Computed values

diamond cubic Si [#227], Pd at an interstitial site (Pd_i), neutral point defects, number density 1·10²⁰ cm⁻³ by PBEsol (partly with r2SCAN force constants) + T-matrix and Boltzmann transport (remark: the same calculation in r2SCAN missed its lab check; rough, as an atom is too loosely held to be harmonic) → mean phonon-defect scattering rate τ⁻¹ at 1 THz from the force-constant perturbation VK alone 0.46 ns⁻¹, mean phonon-defect scattering rate τ⁻¹ at 1.5 THz from the force-constant perturbation VK alone 3.5 ns⁻¹, mean phonon-defect scattering rate τ⁻¹ at 2 THz from the force-constant perturbation VK alone 28 ns⁻¹, mean phonon-defect scattering rate τ⁻¹ at 3 THz from the force-constant perturbation VK alone 130 ns⁻¹, mean phonon-defect scattering rate τ⁻¹ at 4 THz from the force-constant perturbation VK alone 80 ns⁻¹, mean phonon-defect scattering rate τ⁻¹ at 6 THz from the force-constant perturbation VK alone 49 ns⁻¹
MoSi2 [I4/mmm], Ga on Mo's site by RPBE on r2SCAN geometries (remark: not checked against measurements; may not be converged with the cell's size) → defect formation energy of dissolved Ga, chemical potentials fixed by bulk Ga and bulk Mo 4.38 eV
wurtzite GaN [#186], vacancy on the Ga sublattice paired with Be at the Ga position (V_Ga–Be_Ga), charge -1, spin 3/2, about C1 symmetry, nucleus: Ga with 4 N at 1.93 to 1.97 Å, 1.93 Å from the atom with the most spin by DD-PBE0 on HSE06 geometries → e²qQ/h for ⁶⁹Ga -10.3 MHz, site spin magnetisation (Voronoi-cell integration) -0.001 electrons
(101) surface of α-cristobalite SiO2 with 4.9 Q³ silanols/nm², band of the Hf-N stretch of NH bonded to C and Hf (one mode per cell) at the reacting site after the step O-HfCl3* + MeNH2 → O-HfCl2(NHMe)* + HCl (earlier: HfCl4 binds at O-H and loses Cl as HCl), cell area 1.6 nm² by DFT (PBEsol) (remark: such values missed their lab check in r2SCAN+rVV10; another conformer than in r2SCAN+rVV10; the product may have lower forms; less sure, as it couples to atoms that were held) → harmonic vibrational frequency 464 cm^-1
α-quartz GeO2 [P3121], Hf on Ge's site, charge +1, spin 1/2, about C1 symmetry, nucleus: Ge with 4 O at 1.73 to 1.76 Å, 3.59 Å from the atom with the most spin by HSE06 hybrid DFT → e²qQ/h of ⁷³Ge -18.2 MHz, asymmetry parameter η 0.22, site spin magnetisation (Voronoi-cell integration) -0.001 electrons, l = 1 component of the spin population in the atom's PAW sphere -0.001 electrons
reaction MoH2(EtCp)2* → MoH2(EtCp)* + (EtCp)* on Mo(110) precovered with 1.7 (EtCp) per nm², surface cell area 1.75 nm² by r2SCAN+rVV10//rev-vdW-DF2 (remark: the same calculation in rev-vdW-DF2 missed its lab check on clean surfaces' barriers; only an estimate, as no saddle converged) → apparent activation energy relative to the gas-phase reactant -3.68 eV, change in transition-state energy from the clean surface, with both energies relative to the gas 1.16 eV
reaction Al(CH3)* → Al* + CH3* on Al-terminated Al3Ta(110) precovered with 17.2 Al per nm², surface cell area 1.4 nm² by optB88-vdW//rev-vdW-DF2 (remark: the same calculation in rev-vdW-DF2 missed its lab check on clean surfaces' barriers; the surface itself rearranges; the saddle has no imaginary mode on a rigid slab) → reverse Ea relative to isolated adsorbed products 0.32 eV
initially adsorbate-free β-Ga2O3(010) surface in a rearranged configuration, at an adsorbed HCl loading of 10.2/nm², 1.37 nm² surface cell by rev-vdW-DF2//r2SCAN+rVV10 (remark: a rebuilt layer, which a real surface needn't reach) → change in the vacuum level from the unmodified surface, with potentials aligned deep in the slab 0.22 eV
OH* → H* + O* on Ir(100) by r2SCAN+rVV10//rev-vdW-DF2 (remark: the same calculation in rev-vdW-DF2 missed its lab check) → reaction barrier measured from the adsorbed reactant 0.94 eV
layered Ruddlesden-Popper perovskite Sr5Ti4O13, (001) film clamped to the lattice of LaNiO3, space group Ccce by DD-PBE0 on r2SCAN+rVV10 geometries (remark: not checked against measurements) → calculated band gap 3.6 eV
fluorine-on-oxygen substitutional defect in amorphous indium-gallium-zinc oxide (In:Ga:Zn molar ratio of 5:1:3), O site, defect-free cell: d(O–Ga) = 1.92 Å, d(O–Zn) = 2.14 Å, d(O–In) = 2.26, 2.28 Å by DD-PBE0 (remark: a learned potential made the glass; not checked against measurements; one site in one model) → Fermi level, counted upwards from the conduction band minimum, at which the ion takes two electrons and parts into a neutral O vacancy and a distant ion (charge +1) 0.61 eV
BP [#216], under (111)[11-2] shear, all other stress components relaxed by RPBE (remark: not checked against measurements; another distortion may set in much earlier; the crystal gives way abruptly) → engineering shear strain at peak shear stress 46.4 %
Al substituting for Si at the Σ3 (112)[1-10] symmetric tilt grain boundary in fluorite CoSi2, one solute atom per 1.04 nm² by r2SCAN meta-GGA (remark: not checked against measurements; the fracture surfaces are metastable) → change in ideal work of separation per segregant atom, Rice-Wang thermodynamic model, segregant at its most favourable site on either fracture surface (negative if embrittling) -0.01 eV, areal change in separation energy caused by the solute, for the most favorable site on either fracture surface 0.00 J m⁻², segregation energy at the free surface for the solute in its preferred site on either fracture surface, zero at a substitutional site in bulk CoSi2 (negative = segregates) -0.59 eV
missing O atom near the interface of amorphous La2O3 with amorphous HfO2, d = 3.5 Å into a-La2O3 from interface 1, 4 La nearest neighbors, EF − EV(a-La2O3) = 0, O2-molecule chemical potential by r2SCAN meta-GGA (remark: one site in one model; the defect moves or rebonds away from this site; not converged with the cell's size; a lower structure may be missing; not checked against measurements) → formation energy of the defect with charge q = +2 -0.71 eV
amorphous In-Ga oxide (In:Ga = 1:2), O atom (bonded to 1 In and 2 Ga; 3.46 Å from the defect) at an O vacancy holding one H (charge -1; as H on metal; the missing O was bonded to 3 Ga; nearest metals Ga at 1.9 Å, Ga at 2.1 Å, Ga at 2.4 Å, Ga at 2.7 Å and Ga at 3.4 Å) by HSE06 on r2SCAN geometries (remark: such values missed their lab check; a learned potential made the glass; it may ionize in a larger cell; metals trap two of the electrons, and in HSE06 such forms are almost never as stable as charge +1; the sign means little, as η is near 1) → C_Q(¹⁷O) 5.25 MHz
unsupported 8-cation-layer (101) slab cleaved from ferroelectric o-Hf0.5Zr0.5O2 (Pca21), Ps along c, interleaved Hf and Zr atomic layers, double-sided H2O adsorption, 2 per side per 37 Å² cell by r2SCAN+rVV10 (remark: not checked against measurements; it may have no barrier to the lower form; only metastable) → ⟨dM–O⟩ for μ_2-O at the negative polar surface 1.95 angstrom, average net Bader charge of O with 2 cation neighbors at the P− surface -1.23 e
In2O3 in the amorphous phase, O atom (bonded to 3 In; 2.75 Å from the defect) at an O vacancy with one H 3.3 Å away (charge -1; as H on metal; the missing O was bonded to 3 In; the metals nearest to the vacant site are In at 1.4 Å, In at 1.9 Å, In at 2.3 Å, In at 3.1 Å and In at 3.8 Å) by LAK on r2SCAN geometries (remark: such values missed their lab check; a learned potential made the glass; metals trap two of the electrons, and in HSE06 such forms are almost never as stable as charge +1) → C_Q(¹⁷O) 3.95 MHz
homogeneous gas reaction MoO2Cl2 + GeH3 → MoO2Cl + GeH3Cl (abstraction route) by ωB97M-V//ωB97X-D3(BJ) (remark: this method missed its lab check on transition metals' reaction enthalpies) → ΔH_rxn at 298 K -8.3 kJ/mol, ΔG_rxn (100 °C, 1 bar) -14.9 kJ/mol, ΔG_rxn (200 °C, 1 bar) -16.5 kJ/mol, ΔG_rxn (300 °C, 1 bar) -18.0 kJ/mol, ΔG_rxn (400 °C, 1 bar) -19.4 kJ/mol
rupture of the Si–N linkage of Si(OH)2F-NHSiH3, a molecular model of silicon nitride, by HF together with H3PO4 in aqueous medium, reactants plus 3 explicit H2O, preformed etchant complex conc. 1 M, associative mechanism by PBE0-D3(BJ)/SMD//B3LYP-D4 (remark: this method missed its lab check; ωB97M-V's Si-N barriers are far below those from measured etch rates) → ΔG‡ at 25 °C (maximum rise in G from the reactants or any prior minimum) 48.9 kJ/mol, log10 of the pseudo-first-order Eyring rate constant per bond in s⁻¹ at 25 °C and 1 mol/L preassociated etchant 4.2
MgO [Fm-3m], V on Mg's site, charge +1, 2 unpaired electrons, no free-carrier scattering, 1e20 defects/cm³ by PBEsol (partly with r2SCAN force constants) + T-matrix and Boltzmann transport (remark: the same calculation in r2SCAN missed its lab check on dopants that give free carriers; leaves out scattering by the defect's spin or reorientation; sensitive to a small gap between the defect's levels) → lattice thermal conductivity at room temperature with defect scattering from the mass difference only 48.0 W/m-K
an As dangling bond (backed by three Ga) near the interface of HfO2 on GaAs(110), 1.2 Å into the GaAs from interface 2, the lower (110) face of GaAs against HfO2, total charge 0, reaction: As• + NH3 → As-NH2 + H by RPBE + transition-state theory with a kT/h prefactor (remark: one path at one site in one model; the released atom ends up bonded, not free; more than one step, with one saddle converged; not checked against measurements) → decadic logarithm of the forward rate constant in 1/s, corrected for zero-point energy, at 125 °C -11.0, decadic logarithm of the forward rate constant in 1/s, corrected for zero-point energy, at 400 °C -1.0
pristine β-Si3N4(10-10), C atom (bonded to 2 H, C and O) of intact adsorbed EtOH, adsorbate coverage of 0.76 per nm² by r2SCAN ΔSCF on r2SCAN+rVV10 geometries (remark: not checked against measurements; a bond of the surface opens) → initial-state part of the C 1s shift (relative to C bonded to 2 H, O and C in gaseous EtOH) 2.86 eV
a shorted capacitor of wurtzite Ga0.67Sc0.33N (0001) between Al-ended NiAl(001) electrodes, 8 cation planes thick, ordered alloy with zigzag chains of the rarer cation, CsCl-type NiAl strained to fit the film, abrupt single-domain model by LDA on r2SCAN+rVV10 geometries (remark: not checked against measurements) → electric field in the film perpendicular to the interfaces (positive in the polarisation direction) 5.1 MV/cm
gas-phase reaction Ru(EtCp)(dmpd) + Si(NH2)4 → Ru(EtCp)(NH2) + Si(NH2)3(CH(C(CH2)(CH3))2), second reactant: a molecular model of an amino group; surface modeled: silicon nitride; dmpd: 2,4-dimethylpentadienyl by ωB97M-V//ωB97X-D3(BJ) (remark: not checked against measurements) → ΔH_rxn at 298 K 291.2 kJ/mol, ΔG_rxn (100 °C, 1 bar) 268.5 kJ/mol, ΔG_rxn (200 °C, 1 bar) 263.3 kJ/mol, ΔG_rxn (300 °C, 1 bar) 258.1 kJ/mol, ΔG_rxn (400 °C, 1 bar) 253.0 kJ/mol